Simulation summary

compound & space group & case & method & remark & result \\
\hline
TiSi2 & Cmcm, orthorhombic & O bound to the Si vacancy, the lowest of the inequivalent Si sites, O next to 1 Si and 2 Ti, including the vacancy's formation, O taken from H2O with release of H2, removed Si referred to the pure element & PBEsol on rescaled r²SCAN geometries & not checked against measurements & solution energy (without zero-point energy) 1.93 eV; solution energy (with zero-point energy from r2SCAN) 1.70 eV \\
bare (0001) face of ruthenium & - & reaction Ru(chd)(CO)3 → C9H7O3Ru* + H* (by C-H scission; Ru(chd)(CO)3 = tricarbonyl(1,3-cyclohexadiene)ruthenium), 1.01 nm² cell & r²SCAN+rVV10 & - & C-H distance at the transition state (a bond that the reaction breaks) 1.34 Å; lower bound on the transition state's imaginary frequency 286 cm-1 \\